Calculated properties

Ca4TiN4 [#2], H interstitial (H_i), growth conditions giving the lowest defect formation energy by r2SCAN with HSE06 band edges (remark: further charges may be stable) => defect formation enthalpy with the Fermi energy at midgap 0.42 eV
Ag2HgGeS4 [#7], vacant Ag site (Va_Ag), at (0.23, 0.32, 0.75) on Wyckoff site 2a, growth optimized to form this defect by r2SCAN with HSE06 band edges (remark: further charges may be stable) => defect formation enthalpy with the Fermi energy at midgap 0.33 eV
Mg2CdS3 [Fdd2], In on Cd's site, in the growth that favours it most by r2SCAN with HSE06 band edges (remark: further charges may be stable) => defect formation enthalpy with the Fermi energy at midgap -0.35 eV
Li4Ca(BO3)2 [#58], La at the Ca position (La_Ca), growth conditions giving the lowest defect formation energy by r2SCAN with HSE06 band edges (remark: further charges may be stable) => defect formation enthalpy with the Fermi energy at midgap -0.45 eV
Ba2LaTaO6 [C2/m], O vacancy, site 8j at 0.04 0.27 0.31, in the growth that favours it most by r2SCAN with HSE06 band edges (remark: further charges may be stable) => defect formation enthalpy with the Fermi energy at midgap -1.60 eV
Sr2CaBN3 [P4/mmm], interstitial H, in the growth that favours it most by r2SCAN with HSE06 band edges (remark: further charges may be stable) => defect formation enthalpy with the Fermi energy at midgap -0.03 eV
Sr2RhTaO6 [I4/m], interstitial O, in the growth that favours it most by r2SCAN with HSE06 band edges (remark: further charges may be stable) => defect formation enthalpy with the Fermi energy at midgap 2.73 eV
Zn3BeTe4 [I-42m], N on Te's site, in the growth that favours it most by r2SCAN+rVV10 with HSE06 band edges => defect formation enthalpy with the Fermi energy at midgap 2.65 eV